With r2SCAN+rVV10, we obtain for a sheet of Ti2Te2P (R-3m) (1 layer) a DOS within ~0.2 eV of E_F of 0.397 states/eV per atom. With DFT (r2SCAN), we obtain for the (001) surface of Rh2Sn (Pnma) (8.0 Å film) a DOS within ~0.2 eV of E_F of 0.975 states/eV per atom. With DFT (PBEsol), we obtain for Zr4Zn2S (C2/m) a DOS within ~0.2 eV of E_F of 0.827 states/eV per atom. Calculations on RuIr (P-6m2) with DFT (r2SCAN) yield a DOS within ~0.2 eV of E_F of 0.858 states/eV per atom. With DFT-LDA, we obtain for ZrNb2N (P4/nmm) a DOS within ~0.2 eV of E_F of 0.736 states/eV per atom. With r2SCAN+SOC, we obtain for the (001) face of LaPd4Sn2 (P42/mnm) (10.6 Å thick layer) a DOS within ~0.2 eV of E_F of 0.745 states/eV per atom. With hybrid DFT (HSE06), we obtain for the (010) surface of Ba4Ag2N (P21/m) (3.8 Å film) (remark: doubtful: the cells may differ in a second way, such as a distortion that only some of them made, so their differences needn't come from the stated change) a DOS within ~0.2 eV of E_F of 0.990 states/eV per atom. Calculations on the (001) surface of Au6Cu5 (Immm) (5.9 Å film) with hybrid DFT (HSE06) yield a DOS within ~0.2 eV of E_F of 0.227 states/eV per atom. With SCAN+rVV10, we obtain for the (110) face of AuInSn (F-43m) (11.7 Å thick layer) a DOS within ~0.2 eV of E_F of 0.412 states/eV per atom. Calculations on LaPdGa2Si (Imm2) with DFT (r2SCAN) yield a DOS within ~0.2 eV of E_F of 0.242 states/eV per atom. Calculations on a slab cut parallel to the (001) plane of NiAu (around 14 Å in thickness) with DFT-LDA yield a DOS within ~0.2 eV of E_F of 1.175 states/eV per atom, a spin polarisation in the vicinity of the Fermi level of -59.79 % and a largest single-site spin moment (m_max) of 0.470 Bohr magnetons. With DFT (r2SCAN), we obtain for the (110) face of MnPtCuAl (F-43m) (10.6 Å thick layer) a DOS within ~0.2 eV of E_F of 0.400 states/eV per atom, a spin polarisation in the vicinity of the Fermi level of -15.08 % and a largest single-site spin moment (m_max) of 4.303 Bohr magnetons. Calculations on the (110) face of Mg2ZrRh (P4mm) (6.9 Å thick layer) with rMS-RPBEl yield a DOS within ~0.2 eV of E_F of 0.703 states/eV per atom. Calculations on SrTaIr (P4/nmm) with DFT (PBEsol) yield a DOS within ~0.2 eV of E_F of 0.730 states/eV per atom, a Hill-averaged shear modulus G_H of 32.85 GPa, a Young's modulus (Voigt–Reuss–Hill average) of 84.27 GPa, a c11 of 167.1 GPa, a c12 of 70.64 GPa and a c13 of 43.17 GPa. Calculations on the (10-10) face of Eu (P63/mmc) (9.9 Å thick layer) with DFT (r2SCAN) yield a DOS within ~0.2 eV of E_F of 1.645 states/eV per atom, a spin polarisation in the vicinity of the Fermi level of 36.89 % and a largest single-site spin moment (m_max) of 6.830 Bohr magnetons. Calculations on the (10-10) face of RhCu5 (R32) (6.4 Å thick layer) with hybrid DFT (HSE06) yield a DOS within ~0.2 eV of E_F of 0.368 states/eV per atom.